Computed values

## InGaZnO4 in the amorphous phase, In atom (bonded to 5 O and 1 H; to 6 O without the defect; 2.06 Å from the defect) at interstitial H (charge -1; as H on metal; nearest metals Ga at 1.6 Å, In at 2.1 Å, In at 2.7 Å, Zn at 3.3 Å and In at 3.4 Å)
DFT-r2SCAN results
remark: not checked against measurements; a learned potential made the glass; usually not the lowest form at this charge; without the cell's charged background, about 0.2 eV higher per unit of positive charge; with the core hole its sign may differ
initial-state In 1s binding-energy shift (relative to its element's mean in the defect-free film): 0.31 eV
initial-state In 1s binding-energy shift (relative to the same atom without the defect): -0.08 eV